DFT results

Q: What does r2SCAN+D3(BJ)-ATM give for Fr2PI4Br in I4mm?
A: The hole conductivity effective mass (directional harmonic mean) is 1.287 mₑ and the ΔH_mix relative to Fr₂PBr₅ (I4mm) and Fr₂PI₅ (I4mm) is 2.532 meV atom⁻¹.